First-principles data

PBEsol run on wurtzite GaSb (P63mc) finished: bulk modulus = 49 GPa; vs experiment: GaSb (zincblende, F-43m): bulk modulus 56 GPa
PBEsol run on ordered AlP₀.₅As₀.₅ (P3m1, #156) finished: bulk modulus = 79 GPa
PET-OMat-S (machine-learned potential) run on Ru₂W (P3̄m1, #164) finished: bulk modulus = 275 GPa
SevenNet-0 (machine-learned potential) run on Cu₄In₇Sb (R3m, #160) finished: bulk modulus = 56 GPa
SevenNet-l3i5 (machine-learned potential) run on La₂O₆PbSn (R3, #146) finished: bulk modulus = 93 GPa
PET-OMAD-S (machine-learned potential) run on HfN₆Nb₄Ta (Pm, #6) finished: bulk modulus = 286 GPa
MACE-MPA-0 (machine-learned potential) run on Co₂IrSi₆ (Immm, #71) finished: bulk modulus = 171 GPa
LDA run on Au₃Zn (Pm3̄m, #221) finished: bulk modulus = 178 GPa
revPBE+D3(BJ) run on rock-salt CaO (Fm3̄m, #225) finished: bulk modulus = 111 GPa; vs experiment: bulk modulus 114.7 GPa (cubic)
PBE run on GeO₄Zr (P4/nbm, #125) finished: bulk modulus = 215 GPa; vs experiment: GeO4Zr (I41/a): bulk modulus 238 GPa
SevenNet-l3i5 (machine-learned potential) run on Al₃Cu₃Ru₂ (P6̄m2, #187) finished: bulk modulus = 125 GPa
MACE-MPA-0 (machine-learned potential) run on MgSe₃Zn₂ (P3m1, #156) finished: bulk modulus = 53 GPa